Simulation summary

HSE12 run on Pb3Cd2ZnV [C2/m, #12] (remark: not the ground state) finished: calculated bandgap energy = 0.00 eV
DFT (r2SCAN) run on Sc8Ru6CoRh [Cmmm], +4.5% uniaxial strain along [010] finished: calculated bandgap energy = 0.00 eV